First-principles data

## Au3Cu3PdSn5 in Cm, point defect Vac_Cu⁰ (next to 1 Au, 1 Cu, 1 Pd and 5 Sn), 36-atom cell
DFT-PBEsol results
average DOS within approximately ±0.4 eV of the Fermi level: 0.395 states/eV per atom

## Ga2GeTe in I-42d, (110)-oriented surface, 12.6 Å film
DFT-HSE06 results
calculated lowest direct band-gap energy E_dir: 1.305 eV

## GeLaPtSi in P21/m
AM05 results
average DOS within approximately ±0.4 eV of the Fermi level: 0.368 states/eV per atom

## CsRbSeTe in P3m1, point defect Te_i⁰, 36-atom cell
DFT-HSE06 results
calculated widest band gap in the vicinity of the Fermi level: 1.377 eV
calculated energy gap between occupied and unoccupied states: 1.377 eV